Computed values

Task: estimate the DFT (PBEsol) result for a (0001) film of Mg3YSc3 (about 13 Å thick (on the ordered crystal's own axes)).
Answer: lattice constant a 8.665 Å, mean distance to the closest neighbouring atom 3.155 Å and distance between the outermost atomic planes 10.70 Å

Task: estimate the DFT (r2SCAN) result for KNa2ScBr6 [R3, No. 146].
Answer: calculated widest DOS gap near the Fermi level E_F 3.803 eV and calculated HOMO-LUMO gap 3.803 eV

Task: estimate the HSE06+D3 result for a sheet of CdI2 [P-3m1, No. 164] (2 layers).
Answer: mean distance to the closest neighbouring atom 3.002 Å, distance between the outermost atomic planes 10.44 Å and mean spacing of neighbouring layers 7.025 Å

Task: estimate the DFT (LDA) result for Mg2Pt (101) [I4/mcm, No. 140] (6.3 Å film).
Answer: work function 4.08 eV

Task: estimate the MS2 result for Sn2Si7C3 [Cm, No. 8].
Answer: calculated energy band gap 0.00 eV

Task: estimate the PBEsol+DMFT result for Ta substituting for Zr (14-fold site) in Zr6CoGa2 [P-62m] (16.7% Ta).
Answer: maximum dynamically screened moment of a d shell in the paramagnetic state 0.077 μB and max. d-shell μ_inst 1.445 μB

Task: estimate the DFT (PBEsol) result for a Pd dopant on a Co site (next to 8 Co and 4 Ni) in Co5Ni4 [I4/mmm, No. 139] (1 in 15).
Answer: lattice constant a 7.386 Å, c lattice constant 3.485 Å, mean dopant-site bond length (CN = 12) 2.507 Å and ΔV/V (per-atom volumes) 1.777 %

Q: What does DFT (PBEsol) give for Ca2Ni3CuSi2 [P3m1, No. 156]?
A: The E_form is -0.51 eV atom⁻¹.

Task: estimate the DFT (LDA) result for a Zn dopant on an Al site (8-fold site) in RuRh2Al3 [P4/mmm, No. 123] (1 in 12).
Answer: average DOS within approximately ±0.4 eV of the Fermi level 0.360 states/eV per atom

Q: What does BLYP give for BeHg5Te6 (010) [Cm, No. 8] (6.7 Å film)?
A: The ionization potential is 4.79 eV.

Q: What does WC give for a neutral F monovacancy (5-fold site) in Rb2CrF5 [P4/mmm, No. 123] (32-atom cell, from the pure elements) (remark: doubtful: it includes the strain energy of another functional's geometry)?
A: The energy of formation is 5.09 eV.

Task: estimate the r2SCAN+rVV10 result for an In dopant on a vanadium site (6-fold site) in Mo2V2STe7 [P3m1, No. 156] (1 in 6) (remark: doubtful: it includes the strain energy of another functional's geometry).
Answer: substitution energy 2.15 eV

Q: What does SevenNet-l3i5 (machine-learned potential) give for a Nb dopant on an Au site in A15 Ti3Au (1 in 8)?
A: The substitution energy is 1.56 eV.

Q: What does DFT (r2SCAN) give for Mg3Pd4As [C2/m, No. 12]?
A: The volume per atom is 15.6 Å^3/atom.

Q: What does r2SCAN+rVV10 give for TaMo2Si6 (100) [C2/m, No. 12] (17.8 Å film) (remark: doubtful: it includes the strain energy of another functional's geometry)?
A: The E_surf is 2.73 J m-2.

Task: estimate the PBE0 result for AgIn3P2Te2 [P-4m2, No. 115].
Answer: calculated widest DOS gap near the Fermi level E_F 1.357 eV and calculated HOMO-LUMO gap 1.357 eV

Q: What does DFT (PBEsol) give for W3Mo5 [Pmm2, No. 25]?
A: The average DOS within approximately ±0.4 eV of the Fermi level is 0.586 states/eV per atom.

Task: estimate the vdW-DF-cx result for a (10-10) film of AuGa (about 10 Å thick, with Pb for the outermost Ga) (remark: doubtful).
Answer: average DOS within approximately ±0.2 eV of the Fermi level 0.371 states/eV per atom

Task: estimate the DFT (r2SCAN) result for a Zn dopant on an Ag site (site 1 of 3) in Ag5Cu2 [R-3m, No. 166] (1 in 20) (remark: doubtful).
Answer: substitution energy -0.17 eV

Q: What does PET-OMat-S (machine-learned potential) give for LaScNi2Ga2 (11-20) [P-3m1, No. 164] (8.5 Å film)?
A: The E_surf is 1.26 J m-2.

Q: What does DFT (r2SCAN) give for Cd4STe3 [Cm]?
A: The calculated energy band gap is 0.66 eV.

Q: What does DSH give for hexagonal YGaO3 [P63cm]?
A: The calculated widest DOS gap near the Fermi level E_F is 6.107 eV and the calculated HOMO-LUMO gap is 6.107 eV.

Task: estimate the DFT (PBEsol) result for the (10-10) surface of NbMo2 [P-3m1] (15.5 Å film).
Answer: E_surf 3.14 J m-2

Task: estimate the DFT (PBEsol) result for Ta3MoN4 [P2/m, No. 10].
Answer: Debye characteristic temperature from elastic data 595.1 K